(10-11) Pt3Ca4 surface in R-3m, 12.4 Å thick film by PBEsol → workfunction 2.63 eV